- amorphous-phase InGaZnO₄, O atom (neighbours Ga at 1.85 Å (which has 4 O), Ga at 1.96 Å (5 O), In at 2.16 Å (5 O)), defect-free, quenched sample 1: HSE06 ΔSCF on r²SCAN geometries (remark: not checked against measurements; a learned potential made the glass) XPS chemical shift ΔEb of the O 1s level relative to its mean in the defect-free film 0.53 eV